Calculated properties

Compound	System	Functional	Remark	Core-level Cu 2p3/2 binding energy (from the Fermi level, calibrated to one measured line) [eV]	Core-level Cu 2p3/2 binding-energy shift (relative to the substrate's own line) [eV]
bare Cu(111) surface	surface Cu atom (bonded to H and 9 Cu, and to O of the adsorbate; 0.2 Å above the adsorbate-free surface's top heavy atom) beside the adsorbed product of the step OH* → O* + H* (earlier: OH is adsorbed alone), surface concentration Γ = 1.14 nm⁻²	PBEsol ΔSCF on r2SCAN+rVV10 geometries	the product may have lower forms	932.53	-0.28